Calculated properties

Crystal  Space group  System  Method  Remark  Result
MoS₄Ti  P6̄m2, No. 187  hafnium substitutional on titanium, 1 out of 4  rev-vdW-DF2  -  lattice parameter a 3.265 Å; c 12.15 Å; mean dopant–neighbour distance over the 6 closest atoms 2.495 Å; ΔV_atom/V_atom 1.867 %
YRh2B2C  I4/mmm  -  r2SCAN  -  density of states within about 0.2 eV of the Fermi energy 0.321 states/eV per atom
Sc3Cu2Ga9  C2/m  Hf substituting for Sc (next to 2 Cu and 10 Ga), 1 in 6  PET-OMat-S (machine-learned potential)  -  substitution energy E_sub 0.75 eV
Zr3Pd4P4  Immm  Te substituting for P (8-fold site), 1 in 12  PBEsol  -  density of states within about 0.4 eV of the Fermi energy 0.400 states/eV per atom
CuSc₂Y (110)  Cmcm, No. 63  thickness t = 4.2 Å  mBEEF  -  E_vac − E_F 3.08 eV
AsS₃Sc₄ (100)  I4/mmm, No. 139  thickness t = 5.2 Å  r2SCAN+D3(BJ)-ATM  doubtful  density of states within about 0.2 eV of the Fermi energy 0.502 states/eV per atom
wolframite-type scandium niobate  P2/c, No. 13  gold substitutional on scandium, 1 out of 4  SOGGA  doubtful: it includes the strain energy of another functional's geometry  substitution energy E_sub 10.64 eV
Ge₂LaNiRu  I4̄m2, No. 119  -  r2SCAN+rVV10  -  density of states within about 0.4 eV of the Fermi energy 0.586 states/eV per atom
Nb₅PdSe₈  P1, No. 1  two solute atoms near each other  HISS  -  density of states within about 0.4 eV of the Fermi energy 0.291 states/eV per atom
Te₈Ti₅  C2/m, No. 12  -  r2SCAN  -  lattice parameter a 12.81 Å; b-axis length 7.835 Å; c 9.274 Å
NiPd₂ (010)  Immm, No. 71  thickness t = 9.2 Å  PBEsol  -  magnetization M 0.49 μB/atom
Ta3Nb2W5  P2/m  -  PBEsol  -  E_f -0.07 eV atom⁻¹
BaCuSbSn  Cmcm, No. 63  -  r2SCAN  -  lattice parameter a 4.807 Å; b-axis length 18.85 Å; c 4.863 Å; density 6.652 g/cm³; ⟨d_NN⟩ 2.901 Å; smallest interatomic separation 2.635 Å
AlCr (010)  Pnma, No. 62  thickness t = 4.1 Å  MGGAC  doubtful  computed E_gap 0.00 eV
ordered Rb₀.₅Li₀.₅HCl₂  I222, No. 23  -  PBEsol+D3  -  electron effective mass m* 0.44 m_e
Co₃Zn (112̄0)  P6̄m2, No. 187  thickness t = 6.3 Å  HSE06  doubtful: the cells may be in different spin or electronic states, so their differences needn't come from the stated change  density of states within about 0.2 eV of the Fermi energy 0.267 states/eV per atom; DOS spin polarization near E_F 8.67 %; highest spin moment of any atom 2.130 Bohr magnetons
AlCuMo₂Ru₄  R3̄m, No. 166  -  HSE12  -  density of states within about 0.4 eV of the Fermi energy 0.092 states/eV per atom
La2Co4Ge3As  P4mm  neutral Ge-on-Co antisite (next to 2 As and 2 Ge), 30-atom cell  r2SCAN  -  density of states within about 0.4 eV of the Fermi energy 0.575 states/eV per atom; DOS spin polarization near E_F -8.47 %; net spin magnetization integrated over the cell 9.932 Bohr magnetons; highest spin moment of any atom 1.303 Bohr magnetons
PdRh₃  I4/mmm, No. 139  neutral palladium-site vacancy, 32-atom supercell, Pd-rich conditions  r2SCAN  doubtful  formation energy E_f 1.54 eV
Zr3S2Te4  P3m1  -  HSE12s  -  density of states within about 0.4 eV of the Fermi energy 0.157 states/eV per atom
MoNbS₈W₂  P1, No. 1  chromium substitutional on tungsten (site 1 of 2), 1 out of 6  PBEsol  -  density of states within about 0.4 eV of the Fermi energy 0.302 states/eV per atom
Al₃Mg₂Ni  P6₃/mmc, No. 194  calcium substitutional on magnesium, x_Ca = 8.33%  HSE06  -  density of states within about 0.4 eV of the Fermi energy 0.249 states/eV per atom
BiMg₃Pt₁₂  P4/mmm, No. 123  neutral platinum-site vacancy (site 5 of 5), supercell size: 32 atoms  HSE06  -  density of states within about 0.4 eV of the Fermi energy 0.531 states/eV per atom
Rb2HfCl6  -  (10-11) film, about 12 Å thick ({111} on the underlying cubic axes), with Tl for the outermost Rb  PBEsol  -  IP 7.42 eV